DFT results

We ran r2SCAN ΔSCF on r2SCAN+rVV10 geometries on an O atom (in a molecule with no bond to the surface; bonded to C; accepting 2 H bonds from O) of intact adsorbed acetic acid on amorphous SiO2 with 4.1 OH per nm² (coverage 0.69 per nm²) (remark: not checked against measurements; one small patch, and a learned potential made the glass; the surface is metastable, as it has a lower form) and found that its O 1s XPS chemical shift referenced to the O atom bonded to C in the free AcOH molecule is 0.16 eV, its initial-state component of the O 1s binding energy shift with respect to O bound to C in gaseous AcOH is 1.20 eV and its final-state effect on the O 1s core-electron binding energy shift from O bonded to C in gaseous AcOH is -1.04 eV.